Simulation summary

With rev-vdW-DF2, we obtain for Si2H6 adsorbed on the Ni/Si-terminated NiSi(111) surface (remark: some starts fell apart, so it may be short-lived) a shortest Si–Ni bond length between adsorbate and surface of 2.34 angstrom, a nearest-neighbor distance from adsorbate Si to surface Si of 2.82 angstrom, a shortest H–Ni bond length between adsorbate and surface of 1.59 angstrom, a maximum Si-H bond length within the adsorbate of 1.70 angstrom and a Si-Si bond length of the adsorbed species of 2.36 angstrom.

Calculations on the cyclic fragment cyclo[C(CH2CH3)(SiH3)CHCHCHCH] on Ni-terminated δ-Ni2Si(100), indexed with b < a < c with rev-vdW-DF2 yield a shortest Si–Ni bond length between adsorbate and surface of 2.25 angstrom, a shortest H–Ni bond length between adsorbate and surface of 1.56 angstrom, a shortest C–Ni bond length between adsorbate and surface of 2.06 angstrom, a longest C–C bond in the adsorbed species of 1.57 angstrom, a C–Si bond length in the adsorbate of 1.92 angstrom and a maximum Si-H bond length within the adsorbate of 1.78 angstrom.

With rev-vdW-DF2, we obtain for the SiH adsorbate on Ni(111) a shortest Si–Ni bond length between adsorbate and surface of 2.19 angstrom and a Si–H bond length in the adsorbate of 1.50 angstrom.

Calculations on SiH4 on unpassivated NiAl(110) (coverage 1.08 per nm², intact) with rev-vdW-DF2 (remark: partly dissociated, with a bond stretched by over 18%) yield a shortest bond from adsorbate Si to surface Ni of 2.32 angstrom.